Ga2Te2S in Cc, neutral vacancy on the Ga sublattice (V_Ga) (next to 1 S and 3 Te), 40-atom supercell, referenced to the pure elements by DFT-PBE → defect formation enthalpy ΔH_f 1.70 eV
KBr in Pm-3m, Se substituting for Br, 1 in 16 by DFT-r2SCAN → cell parameter a 3.978 angstrom, ⟨d_NN⟩ (dopant site, 8-fold coordination) 3.455 angstrom, change in average atomic volume 0.236 %